[SevenNet-l3i5 (machine-learned potential)] L10 NiFe, +1.5% (110) biaxial strain, out-of-plane dimension fixed (remark: without LO-TO splitting): highest Γ-point phonon frequency = 211 cm-1
[PET-OMAD-S (machine-learned potential)] Pt1 Sr2 Zn1 [Amm2]: G_VRH = 19.80 GPa, modulus of elasticity (Hill average) = 50.60 GPa, ν_VRH = 0.277, aggregate compressional wave velocity V_P = 3.120 km/s, transverse elastic wave velocity in the polycrystal = 1.731 km/s, elastic Debye temperature θ_D = 190.5 K
[r2SCAN meta-GGA] Nb6 V1 Zr5 [Imm2]: V/N = 19.6 Å³ per atom
[HSE06 hybrid DFT] As1 Cu1 Na5 Sb1 [R3m]: calculated band gap E_g = 0.93 eV
[HISS] Ba2 O6 Sn1 Ta1 [P4/mmm], +0.75% [110] uniaxial strain: density of states within about 0.2 eV of the Fermi energy = 0.082 states/eV per atom, E_strain = 0.573 meV atom⁻¹, σ (uniaxial, tension positive) = 1.804 GPa
[DFT (PBEsol)] Cu2 Fe1 Pd3 [P4/mmm] (remark: without LO-TO splitting): highest Γ-point phonon frequency = 226 cm-1
[DFT-LDA] Al1 Ga3 O4 [C2]: calculated E_g (direct) = 2.226 eV
[DFT-LDA] Sb4Se2S [R-3m], at 1.5 GPa (remark: without LO-TO splitting): highest Γ-point phonon frequency = 231 cm-1
[HSE06 hybrid DFT] Fe7 Pd1 [R-3m]: magnetic moment = 2.66 μ_B/atom
[TM] Be2 Cd2 Hg1 Se5 [R3m]: heat of formation = -0.42 eV/atom
[HSE12s] Ga1 Mg1 Rh1 Zn1 [F-43m]: min. optical phonon freq. at Γ (imag. as negative) = 94.63 cm-1
[DFT-LDA] Cl4 Hg1 Ti2 [C2/m]: V/N = 22.4 Å³ per atom
[HSE06 hybrid DFT] Au1 Sb1 Sn1 [P3m1] (remark: without LO-TO splitting): highest Γ-point phonon frequency = 133 cm-1
[DFT (PBEsol)] Ag2 Cu2 Se4 Ti1 [I-42m]: min. optical phonon freq. at Γ (imag. as negative) = 45.82 cm-1, orientationally averaged electronic relative permittivity ε_r,∞ = 9.565, n_∞ (orientational average) = 3.093
[DFT (PBEsol)] Cd3 Mn1 Se4 [R3m] (remark: not the ground state): heat of formation = -0.47 eV/atom
[optB88-vdW] As2 Ba1 Ca1 [P-6m2], +1% [1-100] uniaxial strain: V/N = 31.8 Å³ per atom